Computed values

Crystal, Case, Theory, Remark, Enthalpy change of the reaction at 298 K [kJ/mol], Reaction free energy ΔG at 100 °C and 1 bar [kJ/mol], Reaction free energy ΔG at 200 °C and 1 bar [kJ/mol], Reaction free energy ΔG at 300 °C and 1 bar [kJ/mol], Reaction free energy ΔG at 400 °C and 1 bar [kJ/mol]
gas-phase oxidative addition Ru(cod)(CO)2 + SiH4 → RuH(SiH3)(cod)(CO)2, "cod: 1,5-cyclooctadiene", ωB97M-V//ωB97X-D3(BJ), this method missed its lab check on transition metals' reaction enthalpies; the path may end in a higher isomer of the product, -134.5, -73.3, -57.0, -41.1, -25.3